Calculated properties

According to HSE06 on r2SCAN+rVV10 geometries, beryllium-doped o-HfO₂ (Pbcn), dopant content 3.12% of cation sites, compensating oxygen-vacancy content 1.56% of oxygen sites (epitaxial constraint: polar phase (001), biaxial strain 0%, orientation of lowest energy for this phase, 1 SQS, Hf₃₁BeO₆₃) (remark: not checked against measurements) has a film energy relative to the polar orthorhombic phase (Pca2_1) film of 14.5 meV per formula unit.